DFT results

| crystal | space group | case | method | remark | result |
|---|---|---|---|---|---|
| tetragonal (P42/nmc) Hf0.5Zr0.5O2 | - | clamped to the polar phase's (111) plane at +1% biaxial strain, in its own lowest orientation, one quasi-random Hf16Zr16O64 cell | r2SCAN | the same calculation in r2SCAN+rVV10 missed its lab check | energy difference from the polar Pca2_1 film, E − E_film(Pca2_1) 53.0 meV per formula unit |
| HCOOH adsorbed on Ir(111) | - | - | detailed balance with unit sticking on optB88-vdW//rev-vdW-DF2 | the same calculation in rev-vdW-DF2 missed its lab check on binding energies | log10 k_des(200 °C) in s⁻¹ 9.0; log10 k_des(300 °C) in s⁻¹ 10.3; log10 k_des(400 °C) in s⁻¹ 11.2 |
| unsupported (001) nanosheet comprising 6 cationic layers of m-ZrO2 (P21/c) | - | at -1.5% biaxial strain, bare | r2SCAN+rVV10 | the same calculation in HSE06 missed its lab check; the k-mesh can miss a band edge | ionisation potential from the bulk valence band maximum averaged over the two faces 7.77 eV |
| aluminum nitride | - | H_i–C_N, charge -1, spin 1/2, about Cs symmetry, nucleus: N with 4 Al at 1.87 to 1.90 Å, 2.62 Å from the atom with the most spin | PBEsol on HSE06 geometries | this charge is never the stable one | a_iso(¹⁴N) 7.87 MHz; b(¹⁴N) in A∥ = a + 2b 1.56 MHz; ¹⁴N quadrupole coupling constant e²qQ/h 0.10 MHz; local spin population from Voronoi analysis 0.033 electrons |
| amorphous multicomponent oxide with In, Ga and Zn cations in a mole ratio of 4:2:3 | - | O atom (bonded to 2 In and 2 Zn; 3.51 Å from the defect) at interstitial H (charge -1; as a hydroxyl; nearest metals Zn at 2.4 Å, Zn at 2.6 Å, Ga at 2.7 Å, In at 2.8 Å and In at 2.8 Å) | r2SCAN | not checked against measurements; a learned potential made the glass; metals trap two of the electrons, and in HSE06 such forms are almost never as stable as charge +1; without the cell's charged background, about 0.2 eV higher per unit of positive charge; with the core hole its sign may differ | initial-state O 1s binding energy relative to the average for oxygen in the defect-free film 0.02 eV; O 1s binding energy shift without final-state effects, relative to the same atom in the absence of the defect 0.17 eV |
| amorphous multicomponent oxide with In, Ga and Zn cations in a mole ratio of 10:1:1 | - | O atom (bonded to 3 In; 2.86 Å from the defect) at an O vacancy holding one H (charge +1; as H on metal; the missing O was bonded to 4 In; nearest metals In at 2.2 Å, In at 2.2 Å, In at 2.5 Å, In at 3.1 Å and Zn at 3.4 Å) | HSE06 on r2SCAN geometries | such values missed their lab check; a learned potential made the glass | ¹⁷O QCC (C_Q) 5.10 MHz |
| decomposition of surface-bound CH3C(O)O to surface-bound CH2C(O)O and hydrogen adatom on Mo(110) | - | - | optB88-vdW//rev-vdW-DF2 | not checked against measurements | reaction energy with each species adsorbed separately -0.19 eV |
| an extra Cu atom in densified amorphous SiO2 | - | charge 0, mean over cells' lowest sites | r2SCAN | the glass is a bond-switching model | Bader charge on the Cu atom 0.60 e; M_tot 1 Bohr magnetons |
| gas-phase fragmentation of the WF4(OH)⁻ anion to WF4⁻ and neutral OH | - | - | ωB97M-V//ωB97X-D3(BJ) | not checked against measurements; a ground state's spin is unsure | ΔE_diss(0 K) 3.80 eV |
| the reaction Mo((CH3)3CN)2(N(CH3)2)(NH2)* → Mo((CH3)3CN)2(N(CH3)2)(NH)* + H* on Mo/N-terminated β-Mo2N(001) | - | - | harmonic transition-state theory on optB88-vdW//rev-vdW-DF2 | the same calculation in rev-vdW-DF2 missed its lab check on barriers; the program warned about an electronic state | log10 of the forward rate coefficient in s⁻¹ at 200 °C -0.4; log10 of the forward rate coefficient in s⁻¹ at 300 °C 2.0; log10 of the forward rate coefficient in s⁻¹ at 400 °C 3.7; log10 of the reverse rate constant in s⁻¹ at 300 °C, per site at unit coverages 2.5 |
| ruthenium aluminide | Pm-3m, no. 221 | isolated 0.45 nm thick (100) slab, 3 atomic layers, both faces Al-terminated, 300 K, current along [010], by projection on atomic spheres | r2SCAN | magnetic here, unlike the bulk, perhaps spuriously | proportion of the total ballistic conductance G_bal in atomic plane 1 from the top (a plane of aluminum) 14.6 %; proportion of the total ballistic conductance G_bal in atomic plane 2 from the top (a plane of ruthenium) 70.8 % |
| HfI4 adsorbate on a hydroxylated α-Al2O3(0001) surface with a bridging OH coverage of 15.3 per nm² | - | coverage 0.73 per nm², intact | r2SCAN+rVV10 | - | adsorbate net charge from Bader analysis -0.01 e; vacuum level shift ΔE_vac due to adsorption 2.10 eV |
| the reaction SiF3CH3* → CH3* + SiF3* on Ni-terminated δ-Ni2Si(100) (axes b < a < c) | - | - | harmonic transition-state theory on r2SCAN+rVV10//rev-vdW-DF2 | the same calculation in rev-vdW-DF2 missed its lab check on barriers | log10 of the forward rate coefficient in s⁻¹ at 200 °C 4.7; log10 of the forward rate coefficient in s⁻¹ at 300 °C 5.8; log10 of the forward rate coefficient in s⁻¹ at 400 °C 6.7; log10 of the reverse rate constant in s⁻¹ at 300 °C, per site at unit coverages 4.4; log₁₀ of the surface reaction probability per collision from the gas phase at 300 °C -4.9 |
| α-cristobalite SiO2(101) surface with 4.9 single silanol groups per nm² | - | C atom (in C4H10AlO4; bonded to H, O and 2 C) of the adsorbed product of the step O-AlMe(OiPr)* + O3 → O-Al(OiPr)(OOOMe)* (earlier: AlMe2(OiPr) monomer binds at O-H and loses Me as CH4), coverage 0.61 per nm² | HSE06 ΔSCF on r2SCAN+rVV10 geometries | its lab check passed, but had no case like this; the product may have lower forms | E_B(C 1s) (adsorbate-free surface E_vac = 0, calibrated to one experimental line) 292.00 eV |
| silicon | - | Fe_i center, net spin 3 μB at charge +1 and 2 μB at charge 0 | HSE06 | this level is far from its measurements; such values missed their lab check | PL band width W(0 K) for electron capture by the +1 state 0.12 eV; emission FWHM at 0 K for hole capture in charge state 0 0.13 eV |
| reaction Al(CH3CH(CH2)CH3)2(N(CH3)2)* → Al(CH3CH(CH2)CH3)(N(CH3)2)* + CH3CH(CH2)CH3* on Al-terminated Al3Ti(110) | - | - | RPBE//rev-vdW-DF2 | - | energy barrier for the surface reaction from the adsorbed initial state 0.13 eV; apparent activation energy relative to the gas-phase reactant -0.09 eV |